Compound	Symmetry	Functional	Result
orthorhombic Al₂Ga₃La₃	Cmcm	r2SCAN	Ga 4p electron count per atom (filled states) 2.3; E_F-referenced center of mass of the occupied Ga 4p partial DOS -1.99 eV; Al 3p electron count per atom (filled states) 2.1; E_F-referenced center of mass of the occupied Al 3p partial DOS -2.24 eV
monoclinic In₂Rh₂Ba	C2/m	r2SCAN	In 5p electron count per atom (filled states) 2.1; E_F-referenced center of mass of the occupied In 5p partial DOS -2.51 eV